Calculated properties

PdNb6Ta (#139)
functional: DFT-LDA
N(E) within ~0.2 eV of E_F: 0.814 states/eV per atom

MoV5 (#164), biaxially strained by +1.2% in the (0001) plane
functional: WC
N(E) within ~0.2 eV of E_F: 1.418 states/eV per atom